{"compound": "hexagonal lanthanum sesquioxide", "system": "tin at the lanthanum position, net spin moment: 1 μB for charge 0, 0 μB for charge -1", "method": "r2SCAN", "remark": "one charge is never the lowest (negative U); the host also self-traps holes; such energies were too low in their lab check", "vertical transition energy for radiative hole capture, initial charge state -1 [eV]": 0.91, "E_abs for hole photoemission to the valence band from q = 0 (vertical) [eV]": 3.17}
{"compound": "HfO2", "space_group": "Pca21", "system": "Sc on Hf's site, net spin 2 μB at charge +1 and 1 μB at charge 0", "method": "HISS", "remark": "the same atoms are lower as another defect; such values missed their lab check", "classical (Franck-Condon) emission energy for radiative electron capture at charge +1 [eV]": 4.49, "E_abs for hole photoemission to the valence band from q = +1 (vertical) [eV]": 2.48}
{"compound": "c-diindium trioxide", "system": "cadmium at the indium position, 6-fold O-coordinated In site, mean distance 2.19 Å, total magnetic moment 2 μB for q = +1 and 1 μB for q = 0", "method": "DD-r2SCAN", "remark": "the same atoms are lower as another defect; such values missed their lab check", "classical (Franck-Condon) emission energy for radiative electron capture at charge +1 [eV]": 1.52, "optical ionization energy (vertical) for electron detrapping from charge 0 [eV]": 3.32}
{"compound": "beta-trisilicon tetranitride", "system": "aluminum–silicon defect pair (Al_Si–Si_N), 3-fold Si-coordinated N site, mean distance 1.74 Å, total magnetic moment 0 μB for q = 0 and 1 μB for q = -1, metastable configuration for q = 0", "method": "DD-r2SCAN", "remark": "a lower electronic state was found; one charge is never the lowest (negative U); the pair isn't bound at some charges; such values missed their lab check", "classical (Franck-Condon) emission energy for radiative electron capture at charge 0 [eV]": 2.13, "optical ionization energy (vertical) for electron detrapping from charge -1 [eV]": 4.73, "vertical transition energy for radiative hole capture, initial charge state -1 [eV]": 2.22, "E_abs for hole photoemission to the valence band from q = 0 (vertical) [eV]": 4.82}
{"compound": "InGaZnO4", "space_group": "P2/m", "system": "Hf on In's site next to a vacancy of Ga, with its cations ordered, on the In site with 6 O neighbours at a mean 2.19 Å, net spin 2 μB at charge 0 and 1 μB at charge -1", "method": "r2SCAN", "remark": "one charge is never the lowest (negative U); such energies were too low in their lab check", "classical (Franck-Condon) emission energy for radiative electron capture at charge 0 [eV]": 0.99, "E_abs for hole photoemission to the valence band from q = 0 (vertical) [eV]": 0.80}
{"compound": "4H-SiC", "space_group": "P63mc", "system": "Mg on Si's site next to interstitial C, on the quasi-cubic site of Si, net spin 1 μB at charge +1 and 0 μB at charge 0, in a metastable form at charge 0", "method": "r2SCAN", "remark": "it has rearranged away from the named sites; such energies were too low in their lab check", "classical (Franck-Condon) emission energy for radiative electron capture at charge +1 [eV]": 1.15, "optical ionization energy (vertical) for electron detrapping from charge 0 [eV]": 2.57, "E_abs for hole photoemission to the valence band from q = +1 (vertical) [eV]": 1.45}
{"compound": "alpha-quartz silicon(IV) oxide", "space_group": "P3_221, #154", "system": "aluminum–hydrogen defect pair (Al_Si–H_i), net spin moment: 1 μB for charge +1, 0 μB for charge 0", "method": "HSE06", "remark": "such energies were too low in their lab check", "classical (Franck-Condon) emission energy for radiative electron capture at charge +1 [eV]": 6.39, "E_abs for hole photoemission to the valence band from q = +1 (vertical) [eV]": 1.44}
{"compound": "beta-gallium sesquioxide", "space_group": "C2/m, #12", "system": "molybdenum at the gallium position, 4-fold O-coordinated Ga site, mean distance 1.84 Å, total magnetic moment 0 μB for q = +3 and 1 μB for q = +2, metastable configuration for q = +2", "method": "DD-r2SCAN", "remark": "the host also self-traps holes; such values missed their lab check", "vertical transition energy for radiative hole capture, initial charge state +2 [eV]": 0.95, "E_abs for hole photoemission to the valence band from q = +3 (vertical) [eV]": 3.57}
{"compound": "carbon", "space_group": "Fd-3m, #227", "system": "oxygen substitutional, net spin moment: 1 μB for charge -1, 0 μB for charge -2", "method": "HISS", "remark": "such values missed their lab check", "classical (Franck-Condon) emission energy for radiative electron capture at charge -1 [eV]": 0.08, "optical ionization energy (vertical) for electron detrapping from charge -2 [eV]": 0.53, "vertical transition energy for radiative hole capture, initial charge state -2 [eV]": 5.49, "E_abs for hole photoemission to the valence band from q = -1 (vertical) [eV]": 5.94}
{"compound": "monoclinic ZrO2", "space_group": "P21/c", "system": "N on O's site, on the O site with 3 Zr neighbours at a mean 2.09 Å, net spin 0 μB at charge +5 and 1 μB at charge +4", "method": "HISS", "remark": "it has rearranged away from the named sites; an unsure charge correction; such values missed their lab check", "classical (Franck-Condon) emission energy for radiative electron capture at charge +5 [eV]": 3.39}
{"compound": "ordered Hf0.5Zr0.5O2", "space_group": "Pc, #7", "system": "gallium–vacancy defect pair (Ga_Hf–V_O), on the O sublattice with 2 Hf and 1 Zr neighbours, average bond length 2.11 Å, total magnetization 0 μB for q = +1 and 1 μB for q = 0, in a metastable structure at q = +1", "method": "HISS", "remark": "one charge is never the lowest (negative U); such values missed their lab check", "classical (Franck-Condon) emission energy for radiative electron capture at charge +1 [eV]": 0.44, "optical ionization energy (vertical) for electron detrapping from charge 0 [eV]": 3.35}
{"compound": "zincblende gallium monophosphide", "system": "chlorine at the phosphorus position, net spin moment: 1 μB for charge +1, 0 μB for charge 0", "method": "DD-r2SCAN", "remark": "one charge is never the lowest (negative U); such values missed their lab check", "classical (Franck-Condon) emission energy for radiative electron capture at charge +1 [eV]": 0.31, "E_abs for hole photoemission to the valence band from q = +1 (vertical) [eV]": 2.04}